β-Si3N4, point defect Sr_{Si}, charge state -2, off-site Sr (interstitial–vacancy-like), free-carrier scattering neglected, defect concentration 1×10²⁰ cm⁻³, directionally averaged by r2SCAN + T-matrix and Boltzmann transport (remark: this method missed its lab check on dopants that give free carriers; the defect's scattering is probably a little low; this method makes the pure crystal's conductivity far too high) -> increase in thermal resistivity at 300 K 11 m K/kW